Simulation summary

Task: estimate the r2SCAN with HSE06 band edges result for a lithium atom occupying a calcium lattice site (Li_Ca) in CaH2P2O7 (calcium dihydrogen pyrophosphate) in C2/c (remark: further charges may be stable).
Answer: emission width at 300 K (electron capture at charge 0) 1.03 eV

Q: What does r2SCAN give for a neutral vacancy on the tantalum sublattice (V_Ta) in γ-Ba4Ta2O9 in P63/m (Ta-rich)?
A: The unrelaxed formation energy is 18.60 eV and the change of net moment is 1 μB.

Q: What does HSE06 give for the vacancy-silicon pair (V_As–Si_Ga) in CuAu-type In0.5Ga0.5As (an ordered alloy) (remark: shallow levels aren't counted)?
A: The highest stable charge is 2 e and the lowest stable charge is 0 e.

Q: What does r2SCAN give for a (100)-oriented IrPt3Si4 surface in Pm (terminated by a half-occupied layer of Pt over Si)?
A: The mean surface energy is 2.08 J/m² and the mean tensile surface stress averaged over directions is 2.5 N/m.

Task: estimate the r2SCAN result for the (101) surface of FeGa4Al in I4/mcm (ending in half a plane of Ga2Al over Ga).
Answer: moment within spheres of topmost atoms (Fe) 2.25 μB

Q: What does r2SCAN with HSE06 band edges give for a vacancy on the platinum sublattice (V_Pt) in pyrite-type platinum dinitride (remark: further charges may be stable)?
A: The transition level above valence band (-1/-2) is 1.43 eV, the transition level below conduction band (-1/-2) is 1.01 eV, the transition level above valence band (-2/-3) is 1.72 eV, the transition level below conduction band (-2/-3) is 0.73 eV, the transition level above valence band (-3/-4) is 1.97 eV and the transition level below conduction band (-3/-4) is 0.48 eV.

Q: What does HSE06 give for the magnesium-calcium pair (Mg_Al–Ca_Al) in α-aluminium oxide in R-3c?
A: The net spin moment (charge 0) is 0 μB, the net spin moment (charge -1) is 1 μB and the net spin moment (charge -2) is 0 μB.

Q: What does r2SCAN+rVV10 give for the (01-13) surface of MgBr2 (magnesium dibromide) in P-3m1 (terminated by Br over Mg)?
A: The surface energy is 0.2 J/m2.